Cr3Si-type Nb3Si was studied in DFT (r2SCAN), where its crystallographic density Dx equals 7.70 g/cc and its DOS(EF) equals 1.33 per eV per atom. When Nb3Si (hexagonal) is measured, the density is 7.8 g/cm³.
Within an independent-particle absorption spectrum (r2SCAN, shifted to HSE06's gap), Sr3Al2N4 (Pnna) is found to have a double refraction for 589 nm light of 0.018, a refractive index n (λ = 589 nm) of 2.28 and a calculated blueshift of the optical absorption onset from the electronic band gap of 0.56 eV.